Q: What does r²SCAN give for RhSi (rhodium silicide) (P2_1/c)?
A: The total magnetic moment per atom is 0.0 μB per atom.